Computed values

Ni<sub>7</sub>Ge in Fm-3m by r²SCAN → minimum anti-site pair energy 0.36 eV
Co<sub>2</sub>Fe<sub>8</sub>Ge in C2/m by r²SCAN → minimum anti-site pair energy -0.56 eV